At the optB88-vdW level, Mn_W in hexagonal tungsten disilicide (P6222) (1-in-9 replacement) shows a calculated HOMO-LUMO energy gap ΔEHL of 0.000 eV.
At the DFT-r2SCAN level, ordered Mg0.75Cd0.25O (P3m1) (remark: doubtful: it includes the strain energy of another functional's geometry) shows an enthalpy of mixing ΔH_mix from the P63mc end members CdO and MgO of 37.65 meV atom⁻¹.